| crystal | space group | theory | result |
|---|---|---|---|
| Lu₄CO₂Se₂ | No. 166 | rev-vdW-DF2 | formation energy from the elements -2.3 eV per atom |
| SiF₃ | No. 12 | rev-vdW-DF2 | net magnetization 0.0 Bohr magnetons per atom |